First-principles data

When Ag on Zn's site next to N on O's site in wurtzite ZnO (space group P63mc) (charge 0, spin 1, about C1 symmetry, nucleus: O with 3 Zn at 1.95 to 1.96 Å and 1 Ag at 2.15 Å, 3.57 Å from the atom with the most spin) is calculated with HSE06 hybrid DFT (remark: the ground state is unsure), the l = 1 component of the spin population in the atom's PAW sphere is 0.100 electrons.